Simulation summary

diamond cubic silicon, Au_Si–B_Si, charge +1, C3v symmetry, local vibrational mode: the only one, 2-fold degenerate by HSE06 at r2SCAN's lattice → harmonic wavenumber for a supercell of 64 lattice sites with single-k-point sampling 642 cm-1
amorphous SiO2 with 4.1 OH per nm², band of the O-H stretch of hydrogen-bonded OH bonded to Si (the lower in wavenumber of 2 such; one mode per cell) at the reacting site after the step O-H* + O-Hf(C5H5)(NMe2)2* → (O)2Hf(C5H5)(NMe2)* + HNMe2 (earlier: HfCp(NMe2)3 binds at O-H and loses NMe2 as HNMe2), 1.5 nm² cell by r2SCAN+rVV10 (remark: such values missed their lab check in r2SCAN+rVV10; one small patch, and a learned potential made the glass; the product may have lower forms) → band position (harmonic approximation) 3171 cm-1, harmonic vibrational frequency upon H-to-D isotopic substitution 2316 cm-1